Calculated properties

Within CHGNet 0.3.0 (machine-learned potential), Al4CO4 (Cmc21) (+0.75% uniaxial strain along [001]) is found to have a lowest optical phonon at the zone centre (negative if imaginary) of 114.2 cm⁻¹.
Within DFT-HSE06, ReAuO₄ (#82) is found to have a calculated band gap of 2.48 eV.